Calculated properties

Formula & Space group & Case & Theory & Remark & γ_surf [J/m²] \\
\hline
YPd2Al & P63/mmc & (0001) surface & DFT (r2SCAN) & - & 1.4 \\
NdVO3 & Pnma & (010) surface & r2SCAN+U+rVV10 & - & 1.8 \\
AlCoSc & Amm2, orthorhombic & (011)-oriented surface & DFT (r2SCAN) & - & 1.7 \\
HgAg₂GeTe₃S & Cm, monoclinic & (11-2)-oriented surface & r2SCAN+rVV10 & - & 0.4 \\
Zn₄Pt₂Pr & P4₂/mnm, tetragonal & (701)-oriented surface & DFT (r2SCAN) & - & 1.3 \\
Ga₃Ni₂La₃ & C2/m, monoclinic & (20-1)-oriented surface, treated as non-magnetic & DFT (r2SCAN) & - & 1.0 \\
MoTa₂Ti₃B₄ & Amm2, orthorhombic & (011)-oriented surface & DFT (r2SCAN) & - & 3.1 \\
Sr₃BaSb₂O & I4mm, tetragonal & (110)-oriented surface & r2SCAN+rVV10 & - & 0.7 \\
Zn₂SrAs₂ & Pnma, orthorhombic & (111)-oriented surface & DFT (r2SCAN) & - & 0.7 \\
InHf₂N & P6₃/mmc, hexagonal & (10-13)-oriented surface & DFT (r2SCAN) & - & 1.7 \\
ZnPtGe & F-43m, cubic & (331)-oriented surface & DFT (r2SCAN) & - & 1.0 \\
anti-Ruddlesden–Popper Ca4As2O & I4/mmm & (001) surface & r2SCAN+rVV10 & - & 0.7 \\
Mo₁₅In₃Se₁₉ & P2₁/m, monoclinic & (010)-oriented surface & DFT (r2SCAN) & - & 0.5 \\
In2GeSe4 & C2/m & (100) surface & r2SCAN+rVV10 & - & 0.3 \\
Sb₇AsF₄₀ & P-1, triclinic & (1-11)-oriented surface & r2SCAN+rVV10 & - & 0.1 \\
MoLaO₄ & P2₁/c, monoclinic & (110)-oriented surface & DFT (r2SCAN) & perhaps lowered by a distortion & 0.7 \\